First-principles data

MgHfF$_6$ [No. 225] by the Bethe-Salpeter equation (on r2SCAN's bands) -> Bethe-Salpeter binding energy E$_b$ of the first singlet exciton 3.579 eV, splitting between the lowest singlet and the lowest bright exciton 733 meV, first bright exciton's total oscillator strength 0.54 per nm³, polarization-maximized oscillator strength of the lowest bright excitonic transition 0.5 per nm³, energy of the lowest singlet exciton relative to the lowest triplet 331.0 meV